Simulation summary

[DFT-PBEsol] Fr2CuAgSO3 (No. 8) (remark: doubtful: the cell and its end members may not have kept one structure): energy relative to the composition-weighted average of Fr2CuAgO4 and Fr2CuAgS4 in their Amm2 forms = 44.18 meV per atom